Calculated properties

[PET-OMat-S (machine-learned potential)] MnLi3 (P4/mmm): cell volume per atom = 16.6 Å³/atom
[PBE] monoclinic NbO5Sb (#9): cell volume per atom = 12.3 Å³/atom